crystal, system, method, (+1/0) thermodynamic transition level above the valence band edge [eV], (0/-2) thermodynamic transition level above the valence band edge [eV]
m-ZrO₂, Ge dopant on a Zr site, PBE0, 0.96, 4.09